Calculated properties

With r2SCAN+rVV10, we obtain for Al/Ta co-substituted ZrO$_{2}$ (monoclinic, P21/c) with cation fractions of 6.25% and 6.25%, respectively (clamped to the polar phase's (001) plane at 0% biaxial strain, in its own lowest orientation, one quasi-random Zr28Al2Ta2O64 cell) (remark: not checked against measurements) a ΔE relative to the polar Pca2_1 film of -18.7 meV per formula unit.

Calculations on ZnO:Be (rock salt, 4 Be_Zn in 16 f.u.) (one quasi-random cell, stress-free, space group P1, pseudocubic axes a ≤ b ≤ c) with r2SCAN+rVV10 (remark: not checked against measurements; the rock-salt cell is probably only metastable; the rock-salt cell is far from its ideal form; functionals give different forms of the rock-salt cell) yield an a of 4.093 Å, a lattice parameter b of 4.222 Å, a c-axis length of 4.503 Å, a unit-cell volume per formula unit (V/Z) of 19.44 Å3 and a max. cell-angle deviation from 90° of 1.2 °.

Calculations on SiH$_{3}$Cl* → SiH$_{3}$* + Cl* on Ni/Si-terminated NiSi(111) with 1.9 Cp/nm² preadsorbed (1.54 nm² cell) with r2SCAN+rVV10//rev-vdW-DF2 (remark: the same calculation in rev-vdW-DF2 missed its lab check on clean surfaces' barriers; the clean surface was searched harder than the layer; it binds differently on the clean surface; the clean surface's cell may differ in width) yield a ΔE$_{TS}$ relative to the clean surface (gas-phase reference for both) of -0.54 eV.

Calculations on a complex of an yttrium-for-aluminum substitution and a lanthanum-for-aluminum substitution in sapphire (Al$_{2}$O$_{3}$) (charge +1, spin 1/2, about C1 symmetry, nucleus: La with 10 O at 2.15 to 3.01 Å, part of the defect, 4.1 Å from the atom with the most spin) with HSE yield a N↑ − N↓ in the atom's Voronoi cell of 0.031 electrons, a s-projected spin magnetization within the atom's PAW sphere of 0.003 electrons, an integrated p spin density inside the atomic PAW sphere of 0.022 electrons, a N$_{d}$↑ − N$_{d}$↓ in the atom's PAW sphere of 0.008 electrons and an atomic f spin population ρ$_{f}$ (PAW sphere) of 0.002 electrons.

Calculations on substrate-free 1L 2H-WSe$_{2}$ with one Zn adatom with HSE (remark: the carrier is lower when delocalised; such values missed their lab check) yield a transition level ε(+/0) measured from the VBM of -0.36 eV, a transition level ε(+/0) measured down from the CBM of 2.43 eV and a (+1/0) charge transition level relative to the vacuum level of -5.83 eV.

Calculations on the reaction Ru(acac)2(CO)2* → Ru(CH3C(O)CHC(CH2)O)(acac)(CO)2* + H* on Ru(10-15) precovered with 5.9 Si per nm² (1.69 nm² cell, acac: acetylacetonate) with RPBE//rev-vdW-DF2 (remark: the clean surface was searched harder than the layer) yield a ΔE$_{TS}$ relative to the clean surface (gas-phase reference for both) of 0.83 eV.

Calculations on a titanium interstitial defect in cubic GaAs (net spin 2 μB at charge +2 and 3 μB at charge +1) with r2SCAN + one-dimensional multiphonon theory with HSE06 coupling (remark: from an extrapolated curve; other routes probably dominate; depends on where the coupling is taken; such values missed their lab check badly, and real capture can be far faster) yield a direct multiphonon hole capture cross-section at 300 K, charge state +1 of 6e-19 cm².

Calculations on the band of the Si-N stretch of NH2 bonded to Si (mixed with the motion of the slab's own bonds; 6 modes per cell) at the reacting site after the step N-H* + MoF6 → N-MoF5* + HF on β-Si3N4(0001) with 6.0 NH2 and 6.0 NH per nm² (1.5 nm² cell) with GGA-PBEsol (remark: other bonds also changed, which the equation doesn't show; the product may have lower forms) yield an avg. bond length (stretching bonds) of 1.720 Å.

Calculations on a tungsten-for-aluminum substitution in w-AlN (charge -1, spin 2, about Cs symmetry, nucleus: N with 3 Al at 1.84 to 1.85 Å and 1 W at 2.03 Å, 2.03 Å from the atom with the most spin) with DD-PBE0 on HSE06 geometries (remark: sensitive to the k-mesh) yield an isotropic part of the nitrogen-14 hyperfine tensor of 0.07 MHz, an axial part b of the ¹⁴N hyperfine interaction (A∥ = a$_{iso}$ + 2b) of -1.16 MHz, a ¹⁴N nuclear quadrupole coupling constant of 0.65 MHz and a N↑ − N↓ in the atom's Voronoi cell of 0.167 electrons.

With LAK on r2SCAN geometries, we obtain for an O atom (bonded to 2 In and 1 Ga; 3.99 Å from the defect) at interstitial H (charge +1; as a hydroxyl; nearest metals Ga at 2.4 Å, In at 2.6 Å, In at 2.6 Å, In at 2.7 Å and In at 2.9 Å) in amorphous In-Ga-O with In:Ga = 1:1 (remark: such values missed their lab check; a learned potential made the glass) a ¹⁷O quadrupolar coupling constant C_Q of 5.04 MHz.

Calculations on one nitrogen atom introduced into the amorphous TiN structure (in one cell, at the highest saddle of the easiest endless path, with nearby atoms N 1.72, Ti 1.92, Ti 2.04, Ti 2.14 Å away) with r²SCAN (remark: a learned potential made the glass) yield a Bader charge on N of -1.20 e, an est. partial vol. of N of 6.6 Å3 and a displacement of the most displaced host atom (Ti) of 1.10 Å.

Calculations on a complex of a lanthanum-for-zirconium substitution and a chlorine-for-oxygen substitution in m-ZrO$_{2}$ (charge -1, spin 1/2, on the O site with 3 Zr at a mean 2.09 Å, about C1 symmetry, nucleus: Zr with 7 O at 2.06 to 2.30 Å, 3.09 Å from the atom with the most spin) with PBEsol on HSE06 geometries (remark: not checked against measurements) yield a C$_{Q}$(⁹¹Zr) of 12.2 MHz.

With PBEsol on r2SCAN geometries, we obtain for an iron-for-nitrogen substitution in hexagonal Ta$_{5}$N$_{6}$ (P6$_{3}$/mcm) (remark: not checked against measurements) an E$_{sol}$(Fe) vs. bulk Fe and N$_{2}$ of 3.62 eV.

Calculations on Si–O bond cleavage in Si(OH)$_{3}$-OSiH$_{3}$ (a cluster model of SiO$_{2}$) by H$_{3}$PO$_{4}$ in aqueous solution (2 further explicit waters, etchant at 1 mol/L, associative path) with PBE0-D3(BJ)/SMD//B3LYP-D4 (remark: this method missed its lab check) yield a ΔG$_{RC}$ relative to isolated reactants (T = 25 °C) of 11.1 kJ mol⁻¹, a free-energy difference at 25 °C (first intermediate, an adduct, minus separated reactants) of 34.3 kJ mol⁻¹, a ΔG‡(TS2, H transfer) measured from the separated reactants at 25 °C of 62.4 kJ mol⁻¹, a ΔG(separated reactants → Si-O cleavage TS3) at 25 °C of 62.1 kJ mol⁻¹ and a ΔG of the product complex vs. separated reactants (25 °C) of 15.3 kJ mol⁻¹.

Calculations on Nd-substituted polar orthorhombic HfO$_{2}$ with Nd on 6.25% of cation sites and 1.56% of the O sites vacant to compensate it ((111) film at +2% biaxial strain, one quasi-random Hf30Nd2O63 cell, uniform polarization reversal through the tetragonal structure) with LDA (remark: the same calculation in r2SCAN+rVV10 missed its lab check; the tetragonal structure is no minimum here, so the path may pass by others; real films switch at far lower fields) yield an intrinsic coercive field for forward switching, from the steepest slope of the energy path of 10.1 MV/cm and an intrinsic E$_{c}$ from the steepest slope of the path (backward) of 9.4 MV/cm.

Calculations on the aqueous cleavage of the B-O bond of [BF3-OSiH3]⁻ (a cluster model of borosilicate glass) by acid hydrolysis with H3O⁺ (3 further explicit waters, etchant at 1 mol/L, direct path with no adduct) with r2SCAN-D4/SMD//B3LYP-D4 (remark: this method missed its lab check) yield a ΔG$_{RC}$ relative to isolated reactants (T = 25 °C) of 10.6 kJ mol⁻¹, a G$_{rel}$(TS) referenced to separated reactants, B-O bond making, B-O bond breaking plus H transfer, 25 °C of 99.9 kJ mol⁻¹ and a ΔG of the product complex vs. separated reactants (25 °C) of 20.5 kJ mol⁻¹.

With HSE06 on r2SCAN geometries, we obtain for an O atom (neighbours Ga at 1.86 Å (which has 3 O), Zn at 2.01 Å (4 O), Zn at 2.04 Å (4 O), Zn at 2.06 Å (4 O); H at 2.14 Å; 2.14 Å from the defect) at an O vacancy with one H 3.4 Å away (charge 0; as H on metal; the missing O was bonded to 2 Ga and 1 Zn; the metals nearest to the vacant site are Ga at 1.3 Å, Ga at 2.0 Å, Zn at 2.6 Å, Zn at 3.1 Å and Zn at 3.4 Å) in a-InGaZnO (In:Ga:Zn = 1:1:2) (remark: a learned potential made the glass; this form is never the stable one in HSE06) a s-projected atomic spin population (PAW sphere) of 0.005 electrons and a p component of the local spin magnetization in the PAW sphere of 0.063 electrons.

Calculations on As replacing Si near the interface of Si$_{4}$O$_{5}$N$_{2}$ on Si(001) (1.6 Å into the amorphous Si4O5N2 from interface 2, at a site bonded to 1 N + 3 O) with TASK (remark: one site in one model; includes a wider rearrangement of the stack; not converged with the cell's size; the same calculation in HSE06 missed its lab check) yield an effective U for charge state 0 of 0.53 eV.

Calculations on a Ga atom (neighbours O at 1.82, 1.93 and 1.95 Å; nearest metal Ga at 2.87 Å; 1.9 Å from the defect) with the most spin in its sphere at an O vacancy holding one H (charge 0; as H on metal; the missing O was bonded to 1 Ga and 3 Zn; nearest metals Zn at 1.8 Å, Zn at 1.9 Å, Ga at 1.9 Å, Ga at 2.9 Å and Zn at 3.0 Å) in amorphous Ga-Zn oxide (Ga:Zn = 1:1) with HSE06 on r2SCAN geometries (remark: a learned potential made the glass; it may ionize in a larger cell; this form is never the stable one in HSE06) yield a s-projected atomic spin population (PAW sphere) of 0.196 electrons, a p component of the local spin magnetization in the PAW sphere of 0.114 electrons and a d component of the site-projected spin magnetisation (PAW sphere) of 0.005 electrons.

Calculations on an Al atom (bonded to C, and to 3 Mo of the surface) of intact adsorbed AlHMe2 on clean Mo(110) (coverage 0.89 per nm²) with r2SCAN ΔSCF on r2SCAN+rVV10 geometries (remark: not checked against measurements; partly dissociated, with a bond stretched by over 18%; at best metastable, as a reacted form is lower) yield a core-level Al 2p3/2 binding-energy shift (relative to Al bonded to H and 2 C in gaseous AlHMe2, after adding the adsorbate-free surface's work function) of -2.59 eV, an initial-state part of the Al 2p3/2 shift (relative to Al bonded to H and 2 C in gaseous AlHMe2, after adding the adsorbate-free surface's work function) of 0.83 eV and a final-state (screening) part of the Al 2p3/2 shift (relative to Al bonded to H and 2 C in gaseous AlHMe2, after adding the adsorbate-free surface's work function) of -3.42 eV.

Calculations on the band of the Ge-H stretch of GeH3 bonded to Ge (mixed with the Si-H stretch of SiH bonded to three Si; 2 modes per cell) at the reacting site after the step Ge2H6(g) → GeH3* + GeH3* (at two bonded surface atoms (bare Ge and bare Ge)) on otherwise H-covered Si(110) (1.3 nm² cell) with GGA-PBEsol (remark: the product may have lower forms) yield an intensity-weighted mean harmonic frequency of 2089 1/cm.

Calculations on the ligand transfer F* + CF3COOH → CF3COO* + HF, which hands CF3COO to a top Si atom (originally bonded to 3 O and 1 F) on α-cristobalite SiO$_{2}$(101), θ(F) = 4.9 nm⁻² (1.63 nm² cell) with ωB97M-V//r2SCAN+rVV10 (remark: not checked against measurements) yield an adsorption energy before reaction (negative if bound) of -0.51 eV, an energy change of reaction, separated reactants to products after desorption of 0.51 eV, a reaction energy before product desorption, relative to the separated reactants of 0.64 eV and an energy to desorb the gaseous product of -0.13 eV.

With LAK with a full core hole on r2SCAN geometries, we obtain for an O atom (neighbours Ga at 1.83 Å (which has 4 O), Ga at 1.91 Å (4 O), Zn at 1.93 Å (4 O)) in amorphous Ga-Zn oxide (Ga:Zn = 2:1) (defect-free, quenched sample 2, 1 eV broadening, energy scale calibrated to ZnO's measured peak) (remark: not checked against measurements; a learned potential made the glass) a σ$_{peak}$ (O K-edge absorption, 1st of 3 peaks) of 1.31 Mb, an O K-edge XAS intensity at the top of peak 2 of 3 (as a cross section) of 0.65 Mb and an O K-edge absorption cross section at the 3rd of 3 peaks of 0.64 Mb.

With binary-encounter-Bethe (BEB) theory on G0W0 levels//ωB97X-D3(BJ), we obtain for gaseous [TaF5]2 (name: tantalum pentafluoride dimer) (remark: not checked against measurements) a maximum total electron-impact ionization cross section of 18.3 Å² and an electron energy at the peak of the ionisation cross section of 120 eV.